According to PBEsol on HSE06 geometries, the copper-gallium pair (Cu_{i}–Ga_{Si}) in α-quartz SiO2 [P3_221, No. 154] (charge +1, spin 1/2, about C1 symmetry, nucleus: O with 1 Si at 1.64 Å, 1 Ga at 1.90 Å and 1 Cu at 1.97 Å, 1.97 Å from the atom with the most spin) has an a_iso(¹⁷O) of -44.8 MHz, a ¹⁷O anisotropic hfi parameter (A∥ − a)/2 of -19.1 MHz, a ¹⁷O NQCC of 5.41 MHz and a ∫(ρ↑ − ρ↓) dV over the atom's Voronoi cell of 0.114 electrons.
According to PBEsol on HSE06 geometries, the silicon-aluminum pair (Si_{Hf}–Al_{Hf}) in monoclinic HfO2 (charge 0, spin 1/2, about C1 symmetry, nucleus: Hf with 7 O at 2.05 to 2.20 Å, 2.2 Å from the atom with the most spin) (remark: a lower, rearranged state exists; the isotropic part lacks core polarization) has an isotropic hyperfine coupling constant of ¹⁷⁷Hf of -14.3 MHz and an axial part (A∥ − A_iso)/2 of the ¹⁷⁷Hf hyperfine tensor of -0.69 MHz.